When Mg6AsPN2 (Imm2) is calculated with r2SCAN+rVV10, the mean atomic volume is 14.6 Å³ per atom.

We ran DFT-HSE06 on magnesium zinc beryllium telluride (Mg2ZnBeTe4) (Pmn2_1) (carriers: holes) and found that its minimum effective mass of holes over all directions at the HSE06 level is 0.34 m0, its HSE06 hole effective mass along the heaviest direction is 1.16 m0, its assured hole density-of-states effective mass (HSE06) is 0.59 m0, its hole Fermi surface complexity factor (HSE06) is 0.9, its assured hole Fermi surface complexity factor (HSE06) is 0.9 and its minimum vertical separation between the two highest valence bands near the VBM (HSE06) is 0.05 eV.

When the (001) surface of KIr2B2 (I4/mmm) (slab: large) is calculated with RPBE, the adsorption energy of CO calculated with the RPBE functional is -0.77 eV.

In experiments on Fe2GeO4 (Fd-3m), the optical gap is 2.3 eV (spinel, single crystal, approximate, optical absorption edge) and the density is 5.51 g/cm³ (spinel, X-ray density, natural brunogeierite). When brunogeierite (iron orthogermanate) is calculated with DFT-HSE06, the computed min. direct gap is 2.18 eV and the calculated density is 5.53 g/cm³.

We ran DFT-r2SCAN on Ag2CuAsS4 (Pmn21) and found that its E_f is -0.18 eV/atom.

We ran r2SCAN, with the LDA for the positron on Cu6Ni2O7 (Fm-3m) and found that its bulk positron lifetime is 110 ps.

We ran DFT-r2SCAN on the (11-20) face of epsilon-Fe3Ge and found that its electron work function is 4.19 eV.

When lithium silver tantalum oxide (Li7Ag2Ta15O44) (R3) is calculated with DFT-r2SCAN, the net magnetic moment μ is 0.00 μB/atom.

When lutetium scandium tungsten nitride (Lu2Sc4WN8) (Cm) is calculated with DFT-r2SCAN, the mean atomic volume is 12.4 Å³ per atom.

When Si5O4N4 (Pmc21) is calculated with DFT-r2SCAN, the calculated density is 2.78 g/cm³, the ΔE vs. competing phases is 4 meV/atom and the E_coh per atom is 6.24 eV/atom.

We ran r2SCAN0 on LiMg7IO32S7 (P1) and found that its calculated density is 3.23 g/cm³ and its ΔE vs. competing phases is 50 meV/atom.

We ran DFT-HSE06 on BiRuSe (P21/c) and found that its computed min. direct gap is 1.01 eV and its computed electronic band gap E_g with SOC included is 0.80 eV.

We ran r2SCAN+rVV10 on the (110) face of PtCuZn2 intermetallic (Fm-3m) and found that its surface energy per unit area is 1.58 J/m2.

We ran r2SCAN+rVV10 on the (001) face of praseodymium nickel telluride (Pr3NiTe) (P2_1/m) (spin-restricted) and found that its electron work function is 2.57 eV.

When the (001) surface of Sb2SeBr4 (P1) is calculated with r2SCAN+rVV10, the surface energy per unit area is 0.18 J/m2.

We ran DFT-HSE06 on Ga2SiO5 (Pnma) and found that its computed E_g is 5.44 eV.

When Na4BeC12H4(BH4) (P3m1) is calculated with r2SCAN+rVV10, the calculated density is 1.73 g/cm³, the ΔE vs. competing phases is 67 meV/atom, the E_coh per atom is 4.96 eV/atom and the density of states at the Fermi energy is 0.11 per eV per atom.

When TaMoC2 (P63/mmc) is calculated with DFT-r2SCAN, the E_f is -0.30 eV/atom.

When ordered Na0.5Li0.5CaMnV2P3O12 (P1) (gap: HSE06, wavelength: 589, thickness: 500) is calculated with an independent-particle absorption spectrum (r2SCAN+U, shifted to HSE06's gap), the computed absorption onset relative to the band gap is 0.45 eV, the RI at 589 nm is 1.76 and the Δn at 589 nm is 0.017.

We ran r2SCAN+rVV10 on Cs3Al2H3F6 (R-3c) and found that its net magnetic moment μ is 0.00 μB/atom.

When the (001) face of Ti3Re2In2 intermetallic (I4/mmm) is calculated with DFT-r2SCAN, the electron work function is 3.72 eV.

We ran the study of adsorption in BEEF-vdW (on RPBE's structures) on the (111) surface of C15 HfZn2 (Fd-3m) (slab: large) and found that its BEEF-vdW ensemble uncertainty in the Cl adsorption energy is 0.18 eV, its BEEF-vdW ensemble spread in ΔE_ads(OH) is 0.21 eV and its standard deviation of E_ads(Cl) − E_ads(OH) over the BEEF-vdW ensemble is 0.06 eV.

We ran DFT-HSE06 on LaAc3O9 (P-1) and found that its computed E_g is 4.94 eV.

We ran r2SCAN, for its lowest face on tungsten indium arsenide (W17InAs2) (P4/mmm) and found that its γ_s is 0.28 J/m2 and its work function is 4.23 eV.